Within DFT-r2SCAN, the B2 YbRh (111) surface (terminated by half a plane of Rh over Yb) is found to have a work function of 3.42 eV.
The (100) surface of SrAu4Al8Si (space group P4mm) (ending in SrAu2Al4 over Au2Al4Si) was studied in DFT-r2SCAN, where its work function equals 4.01 eV.
Within DFT-r2SCAN, the Mn3GeC (001) surface (space group I4/mcm) (terminated by Mn2C over MnGe) is found to have a work function of 4.34 eV.
Within DFT-r2SCAN, the Zr8Si (110) surface (space group I4/mmm) (terminated by Zr2Si over Zr) is found to have a work function of 3.38 eV.
Within DFT-r2SCAN, the (0001) surface of BaAg5 (space group P6/mmm) (ending in 3 Ag over BaAg2) is found to have a work function of 4.08 eV.
Within DFT-r2SCAN, the (01-12) surface of ScAl3 (space group R-3m) (ending in 2 Al over ScAl) is found to have a work function of 4.30 eV.
The (100) surface of ZrIn (space group P4/mmm) (ending in half a plane of In over Zr) was studied in DFT-r2SCAN, where its work function equals 4.20 eV.
the NiIrO4 (110) surface (space group Cmmm) (terminated by Ni over O) was studied in DFT-r2SCAN, where its work function equals 4.00 eV.
The (100) surface of C15 YFe2 (space group Fd-3m) (ending in Y over 2 Fe) was studied in DFT-r2SCAN, where its work function equals 2.78 eV.
Within r²SCAN+rVV10, the SrAgBi (10-10) surface (space group P6_3/mmc) (terminated by half a plane of Sr over AgBi) is found to have a work function of 2.24 eV.
Within DFT-r2SCAN, the BaScPd2Ga2 (10-11) surface (space group P-3m1) (terminated by Sc over Pd) is found to have a work function of 2.88 eV.
Within DFT-r2SCAN, the Li3Ta12O31 (001) surface (space group Pm) (terminated by O over O and Ta2O2) is found to have a work function of 5.70 eV.